## MgBiO3 in R-3
r2SCAN meta-GGA results
remark: without LO-TO splitting
top optical phonon: 586 cm⁻¹

## Bi2MgCa2 in Cmc21
r2SCAN+rVV10 results
remark: without LO-TO splitting
top optical phonon: 255 cm⁻¹

## CoRb2I4 in P21/m
r2SCAN+U+rVV10 results
remark: without LO-TO splitting
top optical phonon: 212 cm⁻¹

## orthorhombic Ta2CuO6 in Pmmm
r2SCAN meta-GGA results
remark: without LO-TO splitting
top optical phonon: 923 cm⁻¹

## BaSn2O4H2 in P21/m
r2SCAN+rVV10 results
remark: without LO-TO splitting
top optical phonon: 3664 cm⁻¹

## TaCrYO6 in P-31c
r2SCAN+U results
remark: has imaginary modes; without LO-TO splitting
top optical phonon: 759 cm⁻¹

## Fe5SiB2 in I4/mcm
r2SCAN meta-GGA results
remark: without LO-TO splitting
top optical phonon: 627 cm⁻¹

## Ba2AlH7 in C2/c
r2SCAN meta-GGA results
remark: without LO-TO splitting
top optical phonon: 1550 cm⁻¹

## NaFe2HP2O8 in P-1
r2SCAN+U results
remark: without LO-TO splitting
top optical phonon: 2975 cm⁻¹

## TiCr2NiO6 in R3
r2SCAN+U results
remark: without LO-TO splitting
top optical phonon: 687 cm⁻¹

## ZnNd2BaS5 in I4/mcm
r2SCAN meta-GGA results
remark: without LO-TO splitting
top optical phonon: 383 cm⁻¹

## Cr3GaZn2Te8 in R-3m
r2SCAN+rVV10 results
remark: without LO-TO splitting
top optical phonon: 257 cm⁻¹

## GaPd2Y in Pnma
r2SCAN meta-GGA results
remark: without LO-TO splitting
top optical phonon: 240 cm⁻¹

## C2H8B2F6LiNO in Cmcm
r2SCAN+rVV10 results
remark: without LO-TO splitting
top optical phonon: 3712 cm⁻¹

## TiPaI6 in P-31m
r2SCAN+U+rVV10 results
remark: without LO-TO splitting
top optical phonon: 201 cm⁻¹

## AgGaCr4Se8 in F-43m
r2SCAN meta-GGA results
remark: without LO-TO splitting
top optical phonon: 297 cm⁻¹

## Sc5Sb4S in I4/mmm
r2SCAN meta-GGA results
remark: without LO-TO splitting
top optical phonon: 301 cm⁻¹

## CHN5O3 in Cc
r2SCAN+rVV10 results
remark: without LO-TO splitting
top optical phonon: 2732 cm⁻¹

## CrGaNiO4 in Imma
r2SCAN+U results
remark: without LO-TO splitting
top optical phonon: 727 cm⁻¹

## VHfGe in I4/mmm
r2SCAN meta-GGA results
remark: without LO-TO splitting
top optical phonon: 296 cm⁻¹

## ordered SiTe1.5S0.5 in Cm
r2SCAN+rVV10 results
remark: without LO-TO splitting
top optical phonon: 519 cm⁻¹

## AgSe3I in Pmna
r2SCAN+rVV10 results
remark: without LO-TO splitting
top optical phonon: 266 cm⁻¹

## SrZnSe2O8 in R-3
r2SCAN meta-GGA results
remark: without LO-TO splitting
top optical phonon: 895 cm⁻¹

## Bi2PdRuZr2 in I-42d
r2SCAN meta-GGA results
remark: without LO-TO splitting
top optical phonon: 201 cm⁻¹